Compound & Symmetry & Theory & ρ_calc [g/cm3] & Energy above the lowest-energy combination of other phases [meV per atom] & Cohesive energy per atom [eV atom⁻¹] & Total DOS at the Fermi energy [per eV per atom] \\
\hline
trigonal Fe4NiRh & P3m1 & DFT-r2SCAN & 8.67 & 51 & 4.89 & 0.92 \\